Simulation summary

GGA-PBEsol predicts that Sc2NS (P6_3/mmc, no. 194) has a lowest principal resistivity ρ_min at room temperature (phonon scattering only) of 14.66 μΩ-cm, a resistivity anisotropy ρ_max/ρ_min of 10.36, a phonon-limited electrical resistivity at 77 K from the Ziman formula of 1.00 μΩ-cm, a phonon-limited TCR at room temperature of 0.456 % per K, a Drude relaxation time at room temperature of 15.3 fs and a PBEsol plasma energy of 3.91 eV.
GGA-PBEsol predicts that LiCu2Si (Fm-3m) has a lowest principal resistivity ρ_min at room temperature (phonon scattering only) of 5.23 μΩ-cm, a resistivity anisotropy ρ_max/ρ_min of 1.00, a phonon-limited electrical resistivity at 77 K from the Ziman formula of 0.74 μΩ-cm, a phonon-limited TCR at room temperature of 0.381 % per K, a Drude relaxation time at room temperature of 15.8 fs and a PBEsol plasma energy of 7.70 eV.
r²SCAN gives Nb9Mo7 (P4/mmm, no. 123) (spin-orbit: if heavy) a lowest principal resistivity ρ_min at room temperature (phonon scattering only) of 6.28 μΩ-cm, a resistivity anisotropy ρ_max/ρ_min of 1.45, a Ziman resistivity ρe-ph at T = 77 K (r²SCAN plus SOC correction, if any) of 0.89 μΩ-cm, a d ln ρe-ph/dT at room temperature (r2SCAN, SOC-corrected where applicable) of 0.373 % per K, a τ_Drude (300 K, r2SCAN, SOC-corrected where applicable) of 12.9 fs and a r²SCAN intraband plasma frequency with spin-orbit coupling correction, if any of 7.38 eV.
GGA-PBEsol predicts that NbCuSi2 (P4/nmm, no. 129) has a lowest principal resistivity ρ_min at room temperature (phonon scattering only) of 21.71 μΩ-cm, a resistivity anisotropy ρ_max/ρ_min of 1.29, a phonon-limited electrical resistivity at 77 K from the Ziman formula of 2.00 μΩ-cm, a phonon-limited TCR at room temperature of 0.427 % per K, a Drude relaxation time at room temperature of 37.5 fs and a PBEsol plasma energy of 2.26 eV.
r²SCAN gives Ba2LaO3 (Immm) a lowest principal resistivity ρ_min at room temperature (phonon scattering only) of 29.83 μΩ-cm.
r²SCAN predicts that Mg2Ga (P-62c) has a lowest principal resistivity ρ_min at room temperature (phonon scattering only) of 27.18 μΩ-cm.
GGA-PBEsol predicts that Ti2AlC MAX phase (P63/mmc) has a lowest principal resistivity ρ_min at room temperature (phonon scattering only) of 8.38 μΩ-cm, a resistivity anisotropy ρ_max/ρ_min of 4.10, a phonon-limited electrical resistivity at 77 K from the Ziman formula of 0.67 μΩ-cm, a phonon-limited TCR at room temperature of 0.448 % per K, a Drude relaxation time at room temperature of 30.1 fs and a PBEsol plasma energy of 3.81 eV.
r²SCAN gives ScZr3N4 (Pm-3m) a lowest principal resistivity ρ_min at room temperature (phonon scattering only) of 12.72 μΩ-cm.